Simulation summary

We ran r2SCAN+rVV10 on Sc$_{2}$Se$_{3}$ (001) with a PtSe$_{2}$ (0001) overlayer and found that its shortest distance across the interface is 2.97 Å and its interfacial dipole energy is -0.0586 eV.
When MgAs$_{4}$ (101) with an Al (100) overlayer is calculated with r2SCAN+rVV10, the shortest distance across the interface is 2.49 Å and the interfacial dipole energy is 0.0552 eV.
When MoSe$_{2}$ (0001) with a Bi$_{2}$O$_{2}$Se (101) overlayer, coincidence cell 2 is calculated with r2SCAN+rVV10, the W$_{sep}$ is 0.359 J/m², the shortest distance across the interface is 3.31 Å and the interfacial dipole energy is -0.190 eV.
We ran r2SCAN+rVV10 with HSE06 band edges on tetragonal ZrO$_{2}$ (100) grown on GeS (001) and found that its valence-band edge of ZrO$_{2}$ above that of GeS is -2.66 eV and its conduction-band edge of ZrO$_{2}$ above that of GeS is 1.35 eV.
We ran r2SCAN with hybrid band edges on an amorphous Al$_{0.6}$Nb$_{0.4}$O$_{1.9}$/GaN stack (remark: a learned potential made the glass) and found that its valence-band edge of GaN above that of Al$_{0.6}$Nb$_{0.4}$O$_{1.9}$ is 1.62 eV.
We ran r2SCAN+rVV10 with HSE06 band edges on a Hf$_{3}$Si$_{2}$ (100)/SiC$_{2}$N$_{4}$ (110) stack (remark: this method failed a lab check: a barrier's change between two metals on one substrate) and found that its n-type barrier height is 2.38 eV and its p-type barrier height is 3.18 eV.
We ran r2SCAN+rVV10 on P6/mmm TiB2(10-12) on Immm Na2PtO2(010), fit 3 (remark: this method failed a lab check: work of separation) and found that its W$_{sep}$ is 2.01 J/m².
We ran r2SCAN+rVV10 with HSE06 band edges on a TbZn (111)/SnS$_{2}$ (0001) stack (remark: this method failed a lab check: a barrier's change between two metals on one substrate; 4f levels left out) and found that its n-type barrier height is 0.208 eV and its p-type barrier height is 2.08 eV.
When InF$_{3}$ (01$\bar{1}$2) with a Cs$_{2}$PtC$_{2}$ (10$\bar{1}$0) overlayer is calculated with r2SCAN+rVV10, the W$_{sep}$ is 0.705 J/m², the shortest distance across the interface is 2.89 Å and the interfacial dipole energy is -4.13 eV.
We ran r2SCAN+rVV10 with HSE06 band edges on MgI$_{2}$ (0001) grown on ZrS$_{3}$ (001) and found that its valence-band edge of MgI$_{2}$ above that of ZrS$_{3}$ is -0.0830 eV and its conduction-band edge of MgI$_{2}$ above that of ZrS$_{3}$ is 2.09 eV.
When 4H SiC (10$\bar{1}$0) with an AlB$_{2}$ (0001) overlayer is calculated with r2SCAN+rVV10 (remark: this method failed a lab check: work of separation), the W$_{sep}$ is 3.01 J/m².
We ran r2SCAN+rVV10 on C2/c Nb2O5(100) on Pnma LaGaO3(110) and found that its W$_{sep}$ is 1.55 J/m², its shortest distance across the interface is 2.12 Å and its interfacial dipole energy is 2.18 eV.
When a ThSe (100)/SnS (100) stack is calculated with r2SCAN+rVV10 with HSE06 band edges (remark: this method failed a lab check: a barrier's change between two metals on one substrate), the n-type barrier height is -0.0791 eV and the p-type barrier height is 1.31 eV.
We ran r2SCAN+rVV10 with HSE06 band edges on LuPO$_{4}$ (100) grown on TiO$_{2}$ (110) (P4$_{2}$/mnm) and found that its valence-band edge of LuPO$_{4}$ above that of TiO$_{2}$ is -1.24 eV and its conduction-band edge of LuPO$_{4}$ above that of TiO$_{2}$ is 3.68 eV.
When a NbRu (111)/TaBO$_{4}$ (110) stack is calculated with r2SCAN+rVV10 with HSE06 band edges (remark: this method failed a lab check: a barrier's change between two metals on one substrate), the n-type barrier height is 1.07 eV and the p-type barrier height is 4.23 eV.
When P-3m1 BaMg2Bi2(0001) on Pm-3m BaSnO3(100) is calculated with r2SCAN+rVV10, the W$_{sep}$ is 1.99 J/m², the shortest distance across the interface is 2.02 Å and the interfacial dipole energy is 0.00311 eV.